Calculated properties

* single Pt atom on freestanding monolayer 1H-MoS2 with one Mo and three adjacent S atoms removed from the upper face, at the site where it settles coming from above: r2SCAN+rVV10 Bader charge of Pt -0.15 e, Hirshfeld moment of Pt 0.00 μB, net spin moment 0 μB, shortest Pt-S distance 2.26 Å, shortest Pt-Mo distance 2.70 Å
* one Pt atom on free-standing graphene with a divacancy, where it lands: r2SCAN+rVV10 Bader charge of Pt 0.59 e, Hirshfeld moment of Pt 0.00 μB, net spin moment 0 μB, shortest Pt-C distance 1.97 Å